Simulation summary

- aqueous half-reaction [Cu(C2H4N4)(H2O)5]²⁺ + e⁻ ⇌ [Cu(C2H4N4)(H2O)2]⁺ + 3 H2O, ligand, in any protonation state: 3-amino-1,2,4-triazole: LC-ωPBE-D3(BJ)/SMD//B3LYP-D4 with no outer waters and a literature proton hydration energy (remark: the same calculation in ωB97M-V/SMD missed its lab check; the method's mean absolute error on like measurements is 0.44 V) standard redox potential (vs. SHE) 0.91 V